With DFT (r2SCAN), we obtain for a HfVPd6(111) slab [Fm-3m, No. 225] a surface energy γ of 1.77 J m⁻².
Calculations on Ge3Se4 [P-3, No. 147] with r2SCAN+rVV10 yield a theoretical band gap of 0.31 eV.
Calculations on InCrO4 [Cmcm, No. 63] with r2SCAN+U (remark: the magnetic order is undecided) yield a magnetization M of 0.00 Bohr magnetons per atom.
Calculations on a Ni2MnTiO6(11-26) slab [R3, No. 146] with r2SCAN+U (remark: may be polar) yield a surface energy γ of 1.60 J m⁻².
With DFT (r2SCAN), we obtain for TlRhO3 [Cmcm, No. 63] a mean atomic volume of 11.6 A^3/atom.
With DFT (r2SCAN), we obtain for Ti8MnB18 [R-3m] a ρ of 4.58 g/cm3, a decomposition energy ΔEd (compound minus competing phases) of 20 meV per atom, a cohesive energy per atom of 6.64 eV/atom and a DOS at the Fermi level of 0.14 per eV per atom.
Calculations on Mg3MoN4 [P-6m2, No. 187] with DFT (r2SCAN) yield a ρ of 4.79 g/cm3, a decomposition energy ΔEd (compound minus competing phases) of 364 meV per atom and a cohesive energy per atom of 4.38 eV/atom.
With hybrid DFT (HSE06), we obtain for pyrochlore Cd2Ru2O7 a theoretical direct gap Eg^dir of 1.54 eV.